Computed values

1. bare Ge(100), with buckled dimers (p(2×2)), surface Ge atom (bonded to 3 Ge, and to Ti of the adsorbate; 0.4 Å below the adsorbate-free surface's top heavy atom) beside intact adsorbed TiCl4, coverage 0.78 per nm²: PBEsol ΔSCF on r2SCAN+rVV10 geometries (remark: its lab check passed, but had no case like this; a 3p hole stands in for the 3d one) binding energy Eb of the germanium 3d5/2 level with respect to the vacuum level of the surface without adsorbates (calibrated to one measured line) 33.58 eV, Ge 3d5/2 CLS relative to the substrate component -0.24 eV